Simulation summary

| crystal | case | method | remark | co-adsorption energy of both molecules before reaction (negative if bound) [eV] | reaction energy (from the separated reactants to the separated products) [eV] | reaction energy (from the separated reactants to the adsorbed products, before desorption) [eV] | desorption energy of the gaseous product [eV] |
|---|---|---|---|---|---|---|---|
| a-SiO2 (4.1 OH/nm²) | etch step (*O)2SiF2 + HF(g) + iPrOH(g) → (*O)SiF3 + *OH + CH3(CH(CH3)(OH))(g) (HF breaking the Si-O back bond, with iPrOH as the proton's relay; once the site has reacted with 1 HF), central Si with r(Si–F) = 1.57, 1.58 Å and r(Si–O) = 1.60, 1.61 Å before reaction, scissile bond 1.61 Å, A_cell = 1.45 nm² | HSE06-D3(BJ)//r²SCAN+rVV10 with a ωB97M-V cluster correction | not checked against measurements; one patch of a glass that a learned potential made; one site of one small amorphous model; the surface is metastable, as it has a lower form | -1.45 | -0.58 | -1.27 | 0.68 |